According to r2SCAN on r2SCAN+rVV10 geometries, a C atom (in a molecule with no bond to the surface; bonded to 3 H and C; one of 6 alike) of intact adsorbed W(NtBu)2(NMe2)2 on α-cristobalite SiO2(101) surface with 4.9 single silanol groups per nm² (coverage 0.61 per nm²) has a ground-state Bader charge of C of 0.04 e, a final-state partial charge on C from Bader analysis, including the charge of the core hole of -1.08 e, an adsorbate Bader electron gain in the core-hole state (overstates charge transfer) of 0.05 and a full span of initial-state C 1s XPS shifts within the set of like atoms (highest − lowest) of 0.38 eV.